When rock salt zinc selenide is calculated with rSCAN, the density of states within about 0.2 eV of the Fermi level is 0.277 states/eV per atom and the mean Fermi velocity is 4.201 10⁵ m/s.